Simulation summary

- orthorhombic Pd5Si (space group No. 63), neutral palladium vacancy (VPd) (next to 12 Pd), supercell size: 36 atoms: HSEsol DOS near E_F (about ±0.4 eV) 0.446 states/eV per atom
- tetragonal CrTi3C2N2 (space group No. 99): HSE06 DOS near E_F (about ±0.4 eV) 0.155 states/eV per atom, highest spin moment of any atom 2.454 μ_B
- hexagonal Ti4AlC3 (space group No. 194), boron dopant on a carbon site (BC) (site 1 of 2), doped with 16.7% boron: HSE06 DOS near E_F (about ±0.4 eV) 0.290 states/eV per atom
- tetragonal HfZnGa6 (space group No. 123): HSE06 DOS near E_F (about ±0.4 eV) 0.334 states/eV per atom
- tetragonal Nb2Pd9Bi (space group No. 123): HSE06 DOS near E_F (about ±0.4 eV) 0.464 states/eV per atom
- monoclinic ordered Zr0.5Ti0.5Te2 (space group No. 10), sodium dopant on a titanium site (NaTi), substitution level 1/4: LDA DOS near E_F (about ±0.4 eV) 0.439 states/eV per atom
- Sr2CoWO6 (space group P21/c), neutral W-on-Co antisite, 40-atom cell: HSE06 DOS near E_F (about ±0.4 eV) 0.108 states/eV per atom, spin polarization around the Fermi energy -34.32 %, total magnetization of the cell 11 μ_B, highest spin moment of any atom 2.667 μ_B
- Sn2Ge2SSe7 (space group P1): rVV10 DOS near E_F (about ±0.4 eV) 0.379 states/eV per atom
- BaMg2InGa (space group I4mm), neutral Ba-on-Mg antisite, 25-atom cell: PBEsol DOS near E_F (about ±0.4 eV) 0.531 states/eV per atom
- cubic Mo6CoAg (space group No. 200), neutral antisite cobalt on the silver sublattice (CoAg), supercell size: 32 atoms: HSE06 DOS near E_F (about ±0.4 eV) 0.568 states/eV per atom, spin polarization around the Fermi energy -0.81 %, highest spin moment of any atom 2.302 μ_B
- BaZn2GeSi (space group I4mm), La substituting for Ba, 1 in 5: WC DOS near E_F (about ±0.4 eV) 0.262 states/eV per atom
- Sc5FeZn4 (space group P4/mmm), Al substituting for Zn (next to 8 Sc and 6 Zn), 1 in 16: r2SCAN+rVV10 DOS near E_F (about ±0.4 eV) 0.673 states/eV per atom
- rhombohedral Fe3CoSi4 (space group No. 146): HSE12 DOS near E_F (about ±0.4 eV) 0.150 states/eV per atom, spin polarization around the Fermi energy 44.97 %, highest spin moment of any atom 1.862 μ_B
- monoclinic Sc3Au2Ga4 (space group No. 12), silicon dopant on a gallium site (SiGa) (next to 1 Au and 2 Ga), substitution level 1/16: HSE06 DOS near E_F (about ±0.4 eV) 0.346 states/eV per atom
- monoclinic Al5S6 (space group No. 12): HSE06 DOS near E_F (about ±0.4 eV) 0.191 states/eV per atom
- tetragonal YTaAl (space group No. 129), neutral antisite tantalum on the aluminum sublattice (TaAl), supercell size: 24 atoms: rev-vdW-DF2 DOS near E_F (about ±0.4 eV) 0.951 states/eV per atom
- tetragonal Cu3AlS4 (space group No. 121), phosphorus dopant on a sulfur site (PS), substitution level 1/16: r2SCAN DOS near E_F (about ±0.4 eV) 0.591 states/eV per atom
- rhombohedral Ag3Cu3Al (space group No. 160), indium dopant on a silver site (InAg) (site 3 of 3), substitution level 1/12: HSEsol DOS near E_F (about ±0.4 eV) 0.236 states/eV per atom
- tetragonal VNi (space group No. 129), neutral vanadium vacancy (Vac_V), supercell size: 32 atoms: r2SCAN DOS near E_F (about ±0.4 eV) 0.893 states/eV per atom
- Nb3Al8 (space group C2/m): PBEsol DOS near E_F (about ±0.4 eV) 0.415 states/eV per atom
- cubic CaIrP (space group No. 198), gold dopant on an iridium site (AuIr), substitution level 1/8: HSE06 DOS near E_F (about ±0.4 eV) 0.224 states/eV per atom
- γ2-Mn5Al8, silicon dopant on a manganese site (SiMn) (next to 6 Al and 6 Mn), substitution level 1/10: PBEsol (remark: doubtful) DOS near E_F (about ±0.4 eV) 0.635 states/eV per atom, spin polarization around the Fermi energy -1.77 %, total magnetization of the cell 2.279 μ_B, highest spin moment of any atom 1.430 μ_B
- tetragonal CoPt3Ni4 (space group No. 123): PBEsol DOS near E_F (about ±0.4 eV) 1.411 states/eV per atom, spin polarization around the Fermi energy -43.88 %, highest spin moment of any atom 1.853 μ_B
- tetragonal V2Al (space group No. 139), neutral vanadium vacancy (Vac_V), supercell size: 27 atoms: HSE06 DOS near E_F (about ±0.4 eV) 0.480 states/eV per atom